* 3C-SiC [F4̄3m], complex of a C-on-Si antisite defect and Si-site P (C(Si)–P(Si)), 3C polytype, charge +1, Cs symmetry, local vibrational mode: the 3rd highest of 6, mostly of atoms other than the defect's C and P, in a phonon gap: r²SCAN modal kinetic energy fraction (one C at 1.72 Å from the defect C) 0.03
* non-crystalline In–Ga–Zn oxide with [In]:[Ga]:[Zn] = 1:2:1, Ga atom (with a share of the trapped electrons; neighbours O at 1.88, 1.92 and 1.98 Å; nearest metal Ga at 2.47 Å; 1.63 Å from the defect) at an O vacancy (charge 0; the missing O was bonded to 1 In and 2 Ga; nearest metals Ga at 1.6 Å, Ga at 1.6 Å, In at 2.9 Å, Ga at 3.1 Å and Zn at 3.1 Å): r²SCAN (remark: not checked against measurements; a learned potential made the glass; with the core hole its sign may differ) initial-state Ga 1s binding energy relative to the average for gallium in the defect-free film 0.01 eV, change in the atom's initial-state Ga 1s binding energy on introducing the defect 0.06 eV
* GaAl7N8 [Cm], Re on Al's site, an ordered alloy, on the 4b site with 4 N neighbours at a mean 1.89 Å: r2SCAN with HSE06 band edges (remark: spin-orbit coupling matters here, and is left out; less sure for a partly filled d or f shell; a charge may not be stable; an unsure finite-size correction; the host's gap may be too narrow) (4+/3+) transition level above the valence band 0.15 eV, (4+/3+) transition level below the conduction band 5.08 eV
* HfC [Fm3̄m], vacancy-mediated migration of Nb, on Hf's site, paired with a vacancy of Hf: optB86b-vdW on r2SCAN geometries (remark: the same calculation in r2SCAN missed its lab check) extrinsic diffusion activation energy (fixed vacancy concentration) 5.92 eV